Computed values

Calculations on the (201) surface plane of hafnium zirconium carbide HfZr5C5 in C2/m with r2SCAN yield a work function of 3.04 eV.
With r2SCAN+rVV10, we obtain for the (321) surface of Ba in Im-3m a surface energy of 0.46 J/m².
With HSE06, we obtain for the barium platinum sulfide BaPt2S3 in P4_12_12 a computed least direct gap of 2.24 eV, a computed band gap with spin-orbit coupling of 2.05 eV, a density of 7.20 g/cm³ and an energy above competing phases of -5 meV/atom.
With r2SCAN, we obtain for the (0001) surface of Nb2FeCo3 in P63/mmc a surface energy of 2.60 J/m².
With the study of a defect in DD-RSH-CAM (with r2SCAN's lattice and size correction), we obtain for an interstitial Cd atom (Cd_i) in zinc blende gallium monoarsenide a defect's deepest level by DD-RSH-CAM, from the nearer band edge of 0.38 eV.
Calculations on S1 Se1 Tl2 in Fmmm with r2SCAN+rVV10 yield a shear modulus of 15 GPa and a Young's modulus of 39 GPa.
With HSE06, we obtain for Ba2CuScO4 in P4/mmm a net magnetic moment of 0.00 μB per atom.
Calculations on BaSi6ON8 in Imm2 with r2SCAN yield a shear modulus of 110 GPa and a Young's modulus of 274 GPa.
With r2SCAN+rVV10, we obtain for the (011) surface plane of β-dialuminium titanium pentaoxide in Cmcm a surface energy of 1.17 J/m².
With the study of adsorption in HSE06 (starting from r2SCAN's structures), we obtain for the (101) surface plane of yttrium nickel sulfide Y5NiS4 in C2/m an adsorption energy of H by HSE06 of -1.06 eV, an adsorption energy of CO by HSE06 of -2.288 eV and an adsorption energy of H less that of CO by HSE06 of 1.23 eV.
With r2SCAN, we obtain for the (010) surface of Li2SrMg10 in Fmmm a surface energy of 0.73 J/m².
With r2SCAN, we obtain for the (111) surface plane of Fe-Pd compound Fe5Pd7 in P4/mmm a surface energy of 1.89 J/m².
With r2SCAN, we obtain for a neutral N vacancy in MgTi4N5 in R-3m a change of the net moment by a vacancy of 0.00 μB.
Calculations on the (21-30) surface plane of TaMn2 Laves phase with r2SCAN yield a work function of 4.06 eV.
With r2SCAN+rVV10, we obtain for Cd1 Ga4 S1 Sb4 in R3m a formation energy of -0.31 eV per atom.
With r2SCAN, we obtain for the (10-12) surface of CaYIn in P63/mmc a work function of 3.30 eV.
With r2SCAN+D4, we obtain for the (010) surface of SiTe in Cmc21 a surface energy of 0.13 J/m².
Calculations on the (0001) surface plane of indium niobium oxide InNbO3 in R-3 with r2SCAN yield a surface energy of 0.04 J/m².
With HSE06, we obtain for the zirconium silver nitride Zr3AgN in Cmcm a computed band gap of 0.00 eV.
With r2SCAN, we obtain for the (10-11) surface plane of Li-Ag-In compound Li4Ag4In in P-3m1 a surface energy of 0.75 J/m².
With PET-OMAD, anharmonic (SCPH), on a structure that the potential relaxed and DFT didn't, we obtain for Hf2(CN2)N2 in P-3m1 (temperature: 300) a lowest static frequency in the superlattice at 300 K by SCPH in a learned potential of 18 cm⁻¹, a static frequency of the softest mode that doubles the cell at 300 K by SCPH in a learned potential of 18 cm⁻¹, an anharmonicity σ, with zero-point motion, at 300 K by SCPH in a learned potential of 0.25, a vibrational free energy at 300 K by SCPH in a learned potential of 63.0 meV per atom, a temperature from which it is stable by SCPH in a learned potential of 0.0 K and an anharmonicity σ, without zero-point motion, at 300 K by SCPH in a learned potential of 0.25.
With RPBE, we obtain for the (001) surface plane of Zr-Tc-Zn compound Zr5TcZn4 in P4/mmm (remark: on the Zr side of (001), next to Tc and Zr) an energy of CO2's fragments side by side in RPBE of -3.85 eV.
With r2SCAN, we obtain for TaNb2C3 in Immm a formation energy of -0.66 eV per atom.
With r2SCAN, we obtain for Cl4 Cs6 O1 in R-3c a shear modulus of 7 GPa and a Young's modulus of 19 GPa.